[PET-OMat-S (machine-learned potential)] rhombohedral Hf6NO in R-3: VRH shear modulus G = 77.17 GPa, Young's modulus E in the Hill approximation = 196.3 GPa, elastic tensor component C11 = 231.5 GPa, elastic tensor component C12 = 100.2 GPa, elastic tensor component C13 = 90.89 GPa, elastic tensor component C33 = 266.1 GPa
[EAM (force field)] monoclinic Co2Pd2Ni3 in Cm: VRH shear modulus G = 53.74 GPa, Young's modulus E in the Hill approximation = 144.9 GPa, Poisson's ratio νH in the Hill approximation = 0.348, longitudinal acoustic velocity (polycrystalline average) = 4.857 km s⁻¹, transverse elastic wave velocity in the polycrystal = 2.343 km s⁻¹, Debye temperature from elastic wave velocities = 339.9 K